Calculated properties

Compound & Symmetry & Functional & Bulk modulus [GPa] \\
\hline
V$_3$ZnCu & I4mm, #107 & PET-OMat-S (machine-learned potential) & 147 \\
Co$_5$SbTe$_2$ & I4/mmm, #139 & r2SCAN+rVV10 & 56 \\
MnPtO$_3$ & R$\bar{3}$, #148 & CHGNet 0.3.0 (machine-learned potential) & 112 \\
TlAu$_2$Sb & R$\bar{3}$m, #166 & PBEsol & 68 \\